Calculated properties

Calculations on ZrAg2SrF8 (space group Pmmm) with r2SCAN meta-GGA yield a mean Bader charge (Ag) of 0.82 e, a mean Bader charge (Sr) of 1.72 e, a mean Bader charge (Zr) of 2.90 e and a mean Bader charge (F) of -0.78 e.